DFT results

Q: What does MACE-MPA-0+D3(BJ) (machine-learned potential) give for RbZn4P2As [P4/mmm] (remark: without LO-TO splitting)?
A: The highest zone-center phonon is 300 cm-1.